Computed values

- InTi4Te8 (space group R-3m): r2SCAN + spin-orbit coupling magnetic anisotropy constant K 0.057 MJ/m³, magneto-crystalline anisotropy energy E_MCA 0.14 meV per magnetic atom
- AuAgPd14 (space group Amm2): r2SCAN + spin-orbit coupling magnetic anisotropy constant K 0.066 MJ/m³, magneto-crystalline anisotropy energy E_MCA 0.0072 meV per magnetic atom
- FeSbO2F2 (space group C2/c): r2SCAN + spin-orbit coupling magnetic anisotropy constant K 0.12 MJ/m³, magneto-crystalline anisotropy energy E_MCA 0.059 meV per magnetic atom
- RuFe (space group P4/mmm): r2SCAN + spin-orbit coupling magnetic anisotropy constant K -2.02 MJ/m³, magneto-crystalline anisotropy energy E_MCA -0.33 meV per magnetic atom
- Al3CrHf3Ge2 (space group P-62m): r2SCAN + spin-orbit coupling magnetic anisotropy constant K 0.057 MJ/m³, magneto-crystalline anisotropy energy E_MCA 0.054 meV per magnetic atom
- CuNi3Co2 (space group P4/mmm): r2SCAN + spin-orbit coupling magnetic anisotropy constant K 0.18 MJ/m³, magneto-crystalline anisotropy energy E_MCA 0.014 meV per magnetic atom, anisotropy field 0.43 T, hardness parameter κ 0.45, theoretical maximum energy product 210 kJ/m³
- Ga2Co3Mn (space group Cmmm): r2SCAN + spin-orbit coupling magnetic anisotropy constant K 0.084 MJ/m³, magneto-crystalline anisotropy energy E_MCA 0.0093 meV per magnetic atom
- PtPd2Co2 (space group Immm): r2SCAN + spin-orbit coupling magnetic anisotropy constant K 7.62 MJ/m³, magneto-crystalline anisotropy energy E_MCA 1.6 meV per magnetic atom, anisotropy field 22 T, hardness parameter κ 3.54, theoretical maximum energy product 152 kJ/m³
- iron(III) oxyfluoride (space group P21/c): r2SCAN + spin-orbit coupling magnetic anisotropy constant K 0.66 MJ/m³, magneto-crystalline anisotropy energy E_MCA 0.14 meV per magnetic atom
- Mn2Rh4GaGe (space group R-3m): r2SCAN + spin-orbit coupling magnetic anisotropy constant K -0.024 MJ/m³, magneto-crystalline anisotropy energy E_MCA -0.0081 meV per magnetic atom
- Gd2CuS2O14Te2 (space group P-1): r2SCAN + spin-orbit coupling magnetic anisotropy constant K 0.21 MJ/m³, magneto-crystalline anisotropy energy E_MCA 0.13 meV per magnetic atom
- Sn2AgCoSc2 (space group P3m1): r2SCAN + spin-orbit coupling magnetic anisotropy constant K 0.12 MJ/m³, magneto-crystalline anisotropy energy E_MCA 0.087 meV per magnetic atom